RPBE//rev-vdW-DF2 gives the reaction Rh(CH2CHCHCH2)(Cp)* → Rh(CH2CHCCH2)(Cp)* + H* on Rh(111) a forward activation barrier from the adsorbed reactant of 0.89 eV and a saddle-point energy with respect to the gaseous reactant of 0.31 eV.
RPBE//rev-vdW-DF2 gives the dissociation step CCHCHC(ad) → CHCHC(ad) + C(ad) on a C54-TiSi2(131) slab terminated by Si and Ti atoms (lattice constants a < b < c) (remark: the saddle has no imaginary mode on a rigid slab; the barrier may be too low, as DFT didn't follow the whole path) a forward activation barrier from the adsorbed reactant of 1.71 eV.
optB88-vdW//rev-vdW-DF2 predicts that the reaction HF* → F* + H* on Mo/Si-terminated tetragonal MoSi2(110) (remark: the same calculation in rev-vdW-DF2 missed its lab check) has a forward activation barrier from the adsorbed reactant of 0.37 eV and a saddle-point energy with respect to the gaseous reactant of 0.00 eV.
optB88-vdW//rev-vdW-DF2 predicts that the reaction SiC* → C* + Si* on Si-terminated tetragonal WSi2(112) (remark: the same calculation in rev-vdW-DF2 missed its lab check; the surface itself rearranges) has a forward activation barrier from the adsorbed reactant of 1.10 eV.